Computed values

Task: estimate the DFT-r2SCAN result for AgCd<sub>2</sub>GaO<sub>4</sub>(100) (I-42m) (7.7 Å film).
Answer: γ<sub>surf</sub> 1.24 J/m²

Task: estimate the DFT-PBEsol result for La<sub>3</sub>Ni<sub>2</sub>Si<sub>3</sub>(110) (Cmcm) (7.6 Å film).
Answer: γ<sub>surf</sub> 1.38 J/m²

Task: estimate the MACE-MPA-0 (machine-learned potential) result for Ti<sub>6</sub>CoCu<sub>5</sub>(001) (C2/m) (18.9 Å film).
Answer: γ<sub>surf</sub> 1.56 J/m²

Task: estimate the HSE12 result for Au<sub>8</sub>Ag<sub>3</sub>Al<sub>2</sub>(010) (Cmmm) (22.4 Å film) (remark: doubtful: it includes the strain energy of another functional's geometry).
Answer: γ<sub>surf</sub> 1.10 J/m²

Q: What does DFT-PBEsol give for Rh<sub>2</sub>CuAl(110) (Fm-3m) (10.4 Å film)?
A: The γ<sub>surf</sub> is 2.19 J/m².

Task: estimate the PET-OMAD-S (machine-learned potential) result for GaAl<sub>3</sub>N<sub>2</sub>P<sub>2</sub>(010) (Cm) (3.5 Å film).
Answer: γ<sub>surf</sub> 0.49 J/m²

Q: What does DFT-HSE06 give for the (110) surface of Pt3Ni5 (P4/mmm) (5.6 Å film) (remark: doubtful: it includes the strain energy of another functional's geometry)?
A: The γ<sub>surf</sub> is 1.69 J/m².

Q: What does HSEsol give for ordered FrBr<sub>0.8</sub>I<sub>0.2</sub>(100) (Immm) (7.9 Å film) (remark: doubtful: it includes the strain energy of another functional's geometry)?
A: The γ<sub>surf</sub> is 0.17 J/m².